Simulation summary

| compound | space group | method | result |
|---|---|---|---|
| ZrAuGaSn | P-1 | HSE06 | electronic density of states near the Fermi level (within about 0.4 eV) 0.336 states/eV per atom |
| MoAl5 | P6322, #182 | PBEsol | electronic density of states near the Fermi level (within about 0.4 eV) 0.200 states/eV per atom; G_VRH 99.98 GPa; E_Hill 237.6 GPa; single-crystal elastic constant C11 244.5 GPa; single-crystal elastic constant C12 64.93 GPa; single-crystal elastic constant C13 60.45 GPa |